Calculated properties

compound, symmetry, case, functional, remark, result
interstitial La in a-SiCN:H with 21 at.% H, -, averaged over the lowest-energy site in each cell, DD-PBE0 on r2SCAN geometries, not checked against measurements; the glass is a bond-switching model; the guest binds to a flaw of the glass in some cells, E(3+/1+) - E_VBM 0.75 eV; E(1+/0) - E_VBM 3.24 eV
In-site Nb in free-standing InSe single layer, -, -, r2SCAN+rVV10, such values missed their lab check, E(0/1-) - E_VBM 2.26 eV; E_CBM - E(0/1-) -0.19 eV; vacuum-referenced (0/-1) charge transition level -4.01 eV
wurtzite GaN, P63mc, "Fe on Ga's site next to interstitial F, net spin 3 μB at charge +1 and 4 μB at charge 0, in a metastable form at charge 0", r2SCAN, the same atoms are lower as another defect; may be a broken-symmetry spin state; the pair isn't bound at some charges; this method missed its lab check, E(1+/0) - E_VBM 0.25 eV; E_CBM - E(1+/0) 2.12 eV
indium aluminum phosphide InAl3P4, P-43m, "Rh dopant on an Al site (Rh_{Al}), ordered alloy", DD-RSH-CAM, less sure for a partly filled d or f shell; a charge may not be stable, E(2+/1+) - E_VBM 0.12 eV; E_CBM - E(2+/1+) 2.43 eV
CuAu-I AlAs2Ga, -, "K dopant on a Ga site (K_{Ga}), ordered alloy", r2SCAN with HSE06 band edges, -, E(1+/0) - E_VBM 0.02 eV; E_CBM - E(1+/0) 1.82 eV; E(0/1-) - E_VBM 0.68 eV; E_CBM - E(0/1-) 1.17 eV; E(1-/2-) - E_VBM 1.03 eV; E_CBM - E(1-/2-) 0.81 eV
4H-CSi, -, "complex formed by a Si vacancy and a Sc dopant on a Si site (V_{Si}–Sc_{Si}), Si(k) and Si(k) sites, total magnetization 2 μ_B (q = -1) and 3 μ_B (q = -2), metastable structure at q = -2", DD-r2SCAN, the same atoms are lower as another defect; the spin is unsure; the pair isn't bound at some charges, E(1-/2-) - E_VBM 1.94 eV; E_CBM - E(1-/2-) 1.56 eV
zinc-blende CdTe, F-43m, Sc dopant on a Cd site (Sc_{Cd}), DD-RSH-CAM + a hydrogenic model with r2SCAN's band mass, "spin-orbit coupling matters here, and is left out; less sure for a partly filled d or f shell; this method missed its lab check", E(1+/0) - E_VBM 1.95 eV; E_CBM - E(1+/0) 0.01 eV
magnesium zinc selenide MgZnSe2, P-4m2, "Pd interstitial (Pd_{i}), ordered alloy", G0W0 from r2SCAN + r2SCAN+rVV10 relaxation energies, a lower state may be missing; less sure for a partly filled d or f shell; the host's gap may be too narrow; not converged with the cell's size; not checked against measurements, E(1+/0) - E_VBM 1.08 eV
an extra Ti atom in amorphous SiO2, -, mean over cells' lowest sites, r2SCAN+rVV10 on r2SCAN geometries, not checked against measurements; a learned potential made the glass, E(3+/2+) - E_VBM 1.14 eV; E(2+/1+) - E_VBM 2.31 eV; E(1+/0) - E_VBM 3.94 eV
bixbyite In2O3, Ia-3, "complex formed by the H interstitial and a Zn dopant on an In site (H_{i}–Zn_{In}), lowest-energy structure taken separately for each charge", DD-r2SCAN, not checked against measurements, E(1+/0) - E_VBM 0.91 eV; linear pressure coefficient of ε(+1/0) − E_VBM -14 meV/GPa; rate of change with pressure of EC − ET for the (+1/0) level 49 meV/GPa
low quartz (O2Si), -, "complex formed by a Hf dopant on a Si site and a F dopant on an O site (Hf_{Si}–F_{O}), spin magnetic moments of 1 and 0 μB in charge states 0 and -1, respectively, metastable in charge state 0", r2SCAN, one charge is never the lowest (negative U); it has rearranged away from the named sites; this method missed its lab check, E(0/1-) - E_VBM 3.59 eV; E_CBM - E(0/1-) 3.02 eV
C, Fd-3m, "substitutional S dopant (S_{C}), N↑ − N↓ equivalent to 0 μB at q = +2 and 1 μB at q = +1", r2SCAN, this method missed its lab check, E(2+/1+) - E_VBM 1.88 eV; E_CBM - E(2+/1+) 2.47 eV
m-O2Zr, -, "As dopant on an O site (As_{O}), O sublattice position coordinated by 3 Zr atoms, mean separation 2.09 Å, total spin magnetization 1 μB (charge state +6), 0 μB (charge state +5), metastable state of the +6 defect", r2SCAN, it has rearranged away from the named sites; one charge is never the lowest (negative U); an unsure charge correction; one charge would lose its carrier to a band; the host itself traps this carrier about as well; this method missed its lab check, E(6+/5+) - E_VBM -0.65 eV; E_CBM - E(6+/5+) 4.80 eV
B-Nb2O5, C2/c, Ag dopant on a Nb site (Ag_{Nb}), r2SCAN with HSE06 band edges, less sure for a partly filled d or f shell; the host's gap is unsure, E(2-/3-) - E_VBM 2.09 eV; E_CBM - E(2-/3-) 1.97 eV; E(3-/4-) - E_VBM 2.71 eV; E_CBM - E(3-/4-) 1.35 eV
MgZn3Se4, P-43m, "Na on Mg's site, an ordered alloy", r2SCAN with HSE06 band edges + a polaron self-interaction correction, not converged with the cell's size; the host's gap may be too narrow; this method missed its lab check, E(0/1-) - E_VBM 0.60 eV; E_CBM - E(0/1-) 2.04 eV
magnesium cadmium telluride Mg3CdTe4, P-43m, "As dopant on a Cd site (As_{Cd}), ordered alloy", DD-RSH-CAM, "spin-orbit coupling matters here, and is left out; a charge may not be stable", E(1-/2-) - E_VBM 3.14 eV; E_CBM - E(1-/2-) 0.22 eV; E(2-/3-) - E_VBM 3.33 eV; E_CBM - E(2-/3-) 0.02 eV
Br_ad on free-standing ML 2H-MoSe2, -, -, r2SCAN+rVV10 + SOC, such values missed their lab check, E(1+/0) - E_VBM -0.18 eV; E_CBM - E(1+/0) 1.64 eV; vacuum-referenced (+1/0) charge transition level -5.66 eV; E(0/1-) - E_VBM 0.74 eV; E_CBM - E(0/1-) 0.73 eV; vacuum-referenced (0/-1) charge transition level -4.74 eV
diamond cubic Si, -, "complex formed by a substitutional Pt dopant and a substitutional Al dopant (Pt_{Si}–Al_{Si}), N↑ − N↓ equivalent to 0 μB at q = +1 and 1 μB at q = 0", HISS, this method missed its lab check, E(1+/0) - E_VBM 0.42 eV; E_CBM - E(1+/0) 1.00 eV
AsGeSe, Pnna, Pd interstitial (Pd_{i}), DD-RSH-CAM, a lower state may be missing; less sure for a partly filled d or f shell; this method missed its lab check, E(2+/1+) - E_VBM 0.43 eV; E_CBM - E(2+/1+) 2.03 eV; E(1+/0) - E_VBM 0.95 eV; E_CBM - E(1+/0) 1.51 eV
diamond-cubic Ge, -, "complex formed by a substitutional N dopant and a substitutional C dopant (N_{Ge}–C_{Ge}), N↑ − N↓ equivalent to 1 μB at q = 0 and 0 μB at q = -1", HISS, this method missed its lab check, E(0/1-) - E_VBM 0.59 eV; E_CBM - E(0/1-) 0.47 eV
Ti_W in free-standing monolayer 2H-WS2 under 2% biaxial tensile strain, -, -, rev-vdW-DF2, such values missed their lab check, E(1+/0) - E_VBM -0.37 eV; E_CBM - E(1+/0) 1.82 eV; vacuum-referenced (+1/0) charge transition level -6.24 eV; E(0/1-) - E_VBM 0.65 eV; E_CBM - E(0/1-) 0.80 eV; vacuum-referenced (0/-1) charge transition level -5.22 eV
Al4AsSb3, P-43m, "Pd dopant on an Al site (Pd_{Al}), ordered alloy", G0W0 from r2SCAN + r2SCAN+rVV10 relaxation energies, "spin-orbit coupling matters here, and is left out; less sure for a partly filled d or f shell; not converged with the cell's size; not checked against measurements", E(1+/0) - E_VBM 0.34 eV
indium aluminum arsenide InAl3As4, P-43m, "P dopant on an In site (P_{In}), ordered alloy", G0W0 from r2SCAN + r2SCAN relaxation energies, not converged with the cell's size; not checked against measurements, E(2+/1+) - E_VBM 0.95 eV; E(1+/0) - E_VBM 1.30 eV; E(0/1-) - E_VBM 2.02 eV
beta-Si3N4, P63/m, "B on Si's site next to a vacancy of N, on the N site with 3 Si neighbours at a mean 1.73 Å, net spin 1 μB at charge +1 and 0 μB at charge 0", HSE06, one charge is never the lowest (negative U), E(1+/0) - E_VBM 0.74 eV; E_CBM - E(1+/0) 5.02 eV
rutile O2Sn, -, "Al dopant on a Sn site (Al_{Sn}), N↑ − N↓ equivalent to 1 μB at q = 0 and 0 μB at q = -1", HSE06, -, E(0/1-) - E_VBM 0.76 eV; E_CBM - E(0/1-) 2.10 eV
single Co interstitial in a-C:H with 36% H content, -, averaged over the lowest-energy site in each cell, r2SCAN+rVV10 on r2SCAN geometries, not checked against measurements; the glass is a bond-switching model; charge or spin leaves the guest in some cells, E(1+/0) - E_VBM 0.40 eV; E(0/1-) - E_VBM 1.94 eV
hafnium zirconium oxide HfZrO4, Pc, "complex formed by a W dopant on a Hf site and a Si dopant on a Hf site (W_{Hf}–Si_{Hf}), alloy with ordered site occupancies, energetically preferred defect structure taken separately for each charge", r2SCAN, not checked against measurements, E(1+/0) - E_VBM 3.17 eV; linear pressure coefficient of ε(+1/0) − E_VBM 14 meV/GPa; rate of change with pressure of EC − ET for the (+1/0) level -1 meV/GPa
2H-MoTe2, P6_3/mmc, Ag interstitial (Ag_{i}), HSE06, a lower state may be missing; a less sure level; may be too deep; less sure for a partly filled d or f shell; this method missed its lab check, E(1+/0) - E_VBM 1.06 eV; E_CBM - E(1+/0) 0.15 eV
"borosilicate glass with four B for every 15 Si, containing one interstitial Ir atom", -, averaged over the lowest-energy site in each cell, r2SCAN+rVV10 on r2SCAN geometries, not checked against measurements; the glass is a bond-switching model; inside a band, E(3+/2+) - E_VBM -0.85 eV
monoclinic HfO2, P2_1/c, "complex formed by a Sn dopant on a Hf site and a Sn dopant on a Hf site (Sn_{Hf}–Sn_{Hf}), lowest-energy structure taken separately for each charge", HSEsol, not checked against measurements, E(1+/0) - E_VBM 0.16 eV; linear pressure coefficient of ε(+1/0) − E_VBM -1 meV/GPa; rate of change with pressure of EC − ET for the (+1/0) level 12 meV/GPa
indium aluminum phosphide InAlP2, P-4m2, H dopant on a P site (H_{P}), r2SCAN with HSE06 band edges, -, E(2+/0) - E_VBM 0.73 eV; E_CBM - E(2+/0) 1.53 eV; E(0/1-) - E_VBM 1.70 eV; E_CBM - E(0/1-) 0.57 eV
Si2CN4, Aea2, Er on Si's site, DD-RSH-CAM, this method missed its lab check; 4f levels left out, E(0/1-) - E_VBM 1.69 eV; E_CBM - E(0/1-) 5.77 eV